Computed values

wurtzite ZnO (P63mc), Al on Zn's site next to N on O's site by HSE06 -> net spin moment (charge +1) 1 μB, net spin moment (charge 0) 0 μB
stannite Cu2BeSnS4, interstitial hydrogen, in the growth environment that most promotes this defect by r2SCAN with HSE06 band edges (remark: further charges may be stable) -> formation energy with Fermi level in mid gap 1.63 eV
LaScGe (I4/mmm), La and Sc on each other's sites, charge: 0 by r²SCAN -> energy to exchange two nearby atoms 1.65 eV
Cu3N (Pm-3m), interstitial Cu by DD-RSH-CAM -> transition level above valence band (+1/0) 1.26 eV, transition level below conduction band (+1/0) 0.02 eV
Mg2GeO4 (Pnma), N on O's site, site 4c at 0.41 0.25 0.29 by r2SCAN with HSE06 band edges -> emission width at 300 K (hole capture at charge -1) 0.68 eV
Zr4CoP (P4/mcc), (001) surface, ending in half a plane of CoP over 4 Zr by r²SCAN -> tensile surface stress averaged over directions 0.8 N/m
BaNi2Ge(011) slab (Pmmn), Ba termination above Ni by r²SCAN -> tensile surface stress averaged over directions 1.2 N/m
Mg7NiO8(201) slab (P4/mmm), a half layer of Mg2O2 termination above Mg2O2 and MgNiO2, from the bulk band edges by r2SCAN+U -> ionization potential 5.2 eV
Co2Si(013) slab (Pnma), Co2Si termination above Co2Si by r²SCAN -> outer atoms move out from slab middle (Si) 0.02 Å
MgZn3S4 (P-43m), (210) surface, ending in half a plane of Zn over half a plane of S, Zn (out of MgZn) and 2 S, from the bulk band edges by r²SCAN -> ionization potential 6.2 eV
L12 LiAl3(110) slab, a half layer of Al termination above LiAl by r²SCAN -> outer atoms move out from slab middle (Al) -0.18 Å
SrMo3O6(PO4)2(001) slab (P2_1/m), O termination above O and O by r2SCAN+U -> moment within spheres of topmost atoms (Mo) 0.01 μB
stannite CuZn2InSe4, indium-on-zinc antisite defect by HSE06 -> transition level above valence band (+1/0) 1.42 eV, transition level below conduction band (+1/0) 0.01 eV
KMnF4·H2O (C2/c), (101) surface, ending in K over FH, from the bulk band edges by HSE06 -> ionization potential 7.1 eV
MgO (Fm-3m), Al on Mg's site next to a vacancy of O by PBE0 -> transition level above valence band (+3/+2) 2.63 eV, transition level above valence band (+2/+1) 3.66 eV
LaCo0.5Ru0.5Si (P4/nmm), random alloy by r2SCAN+rVV10 -> mean sizes of spin moments in atomic spheres (Co) 0.09 μB